Simulation summary

Zn8S7Se (P3m1, #156), ε_[0001] = +3%, uniaxial
functional: DFT-LDA
energy relative to the unstrained structure: 6.222 meV atom⁻¹
uniaxial normal stress (compression negative): 3.892 GPa

cubic lithium bismuthide, [111] axis strained by -2.25%, remaining dimensions unchanged
functional: PET-OMat-S (machine-learned potential)
energy relative to the unstrained structure: 2.464 meV atom⁻¹
uniaxial normal stress (compression negative): -1.918 GPa

Zn5Se2Te3 (R3m, #160), -2% (10-10) biaxial strain
functional: Stillinger-Weber (force field)
energy relative to the unstrained structure: 7.757 meV atom⁻¹
⟨σ∥⟩ (tension positive): -2.485 GPa

wurtzite indium(III) antimonide, +1.6% (0001) biaxial strain
functional: MACE-MPA-0+D3(BJ) (machine-learned potential)
energy relative to the unstrained structure: 4.950 meV atom⁻¹
⟨σ∥⟩ (tension positive): 1.390 GPa

Ge5Si3 (R3m, #160), ε_[0001] = +2.25%, uniaxial
functional: Tersoff (force field)
energy relative to the unstrained structure: 5.321 meV atom⁻¹
uniaxial normal stress (compression negative): 3.503 GPa

barium strontium titanium oxide (Ba2SrTi3O9) (P4/mmm, #123), ε_[001] = -0.5%, uniaxial
functional: GGA-PBE
energy relative to the unstrained structure: 0.254 meV atom⁻¹
uniaxial normal stress (compression negative): -1.222 GPa

calcium lead fluoride (CaPbF4) (R-3m, #166), +2% (0001) biaxial strain
functional: GGA-PBEsol
energy relative to the unstrained structure: 3.207 meV atom⁻¹
⟨σ∥⟩ (tension positive): 2.011 GPa

copper bismuth oxide (CuBiO2) (Immm, #71), -1.5% (010) biaxial strain
functional: vdW-DF-C09
energy relative to the unstrained structure: 4.389 meV atom⁻¹
⟨σ∥⟩ (tension positive): -2.915 GPa

Ni-Co-Pt compound NiCoPt2 (Cmmm, #65), under biaxial strain of +2% in the (010) plane, other dimensions fixed
functional: EAM (force field)
energy relative to the unstrained structure: 14.84 meV atom⁻¹
⟨σ∥⟩ (tension positive): 9.028 GPa

karrooite (magnesium dititanate), -1% (100) biaxial strain
functional: r2SCAN meta-GGA
energy relative to the unstrained structure: 2.170 meV atom⁻¹
⟨σ∥⟩ (tension positive): -2.788 GPa

Sn4Se5S3 (Cm, #8), -2% (010) biaxial strain
functional: PET-MAD-S 1.6 (machine-learned potential)
energy relative to the unstrained structure: 5.917 meV atom⁻¹
⟨σ∥⟩ (tension positive): -1.853 GPa

Fe-Co-Pd-Ni compound Fe5Co2Pd2Ni (Amm2, #38), ε_[100] = -2%, uniaxial
functional: MACE-MPA-0 (machine-learned potential)
energy relative to the unstrained structure: 1.716 meV atom⁻¹
uniaxial normal stress (compression negative): -2.267 GPa